r2SCAN+rVV10 predicts that Cs4TlCe3Se8 in R-3m has a spin polarisation of the current of -38 %. r2SCAN+U shifted to the HSE06 gap gives Ba3MnFe2O8 in P-3m1 a static refractive index n(0) of 2.33, a high-frequency dielectric constant of 5.42, a n at 589 nm of 2.70, a long-wavelength Δn of 0.123, a birefringence at 589 nm of 0.142 and a photon energy at which the direct absorption coefficient reaches 1 μm⁻¹ of 2.60 eV.